Computed values

| Compound | Space group | Method | Direct optical absorption onset E_onset at 1 μm⁻¹ [eV] | Computed absorption onset energy minus bandgap [eV] | Direct optical absorption onset E_onset at 10 μm⁻¹ [eV] | α_dir(589 nm) [per μm] | η_max of an ideal 0.5 μm thick solar cell (direct transitions only) [%] |
|---|---|---|---|---|---|---|---|
| GdLu7O12 | I212121 | r²SCAN shifted to the HSE06 gap | 5.32 | 0.07 | 6.42 | 0.00 | 0.0 |
| Co2FePaO6 | R3 | r²SCAN+U shifted to the HSE06 gap | 3.04 | 0.01 | 3.76 | 0.00 | 4.0 |
| H2O5Pa2 | Cmmm | r²SCAN shifted to the HSE06 gap | 4.80 | 0.47 | 5.11 | 0.00 | 0.0 |
| K3LaO9Te2 | P63/mmc | r²SCAN shifted to the HSE06 gap | 5.72 | 0.97 | 6.08 | 0.00 | 0.0 |